Computed values

amorphous SiO₂ with 4.1 OH/nm², reaction O-SiH(NMe2)2* → O-SiH2(NMe2)* + MeN=CH2 (β-hydride elimination; following O-H* + SiH(NMe2)3 → O-SiH(NMe2)2* + HNMe2; the grafted Si is bonded to one O of the surface), 1.45 nm² cell
functional: ωB97M-V//r2SCAN+rVV10
remark: not checked against measurements; one patch of a glass that a learned potential made
ΔE‡: 3.16 eV
reverse activation barrier measured from the adsorbed final state: 1.63 eV

Si(110) surface with Cl termination, reaction GeH4(g) + Cl* → H* + GeH3Cl(g) (exchange with a surface group; the two bonds swap partners) at a surface Si atom, 1.25 nm² cell
functional: r2SCAN+rVV10
remark: not checked against measurements; includes the strain of a crowded layer
transition-state energy relative to the adsorbed state: 2.41 eV
apparent activation energy (TS relative to the separated reactants): 2.24 eV
reverse activation barrier measured from the adsorbed final state: 2.70 eV
max(Ej − Ei) over all states i and later states j of the reaction path, including the desorbed state: 2.41 eV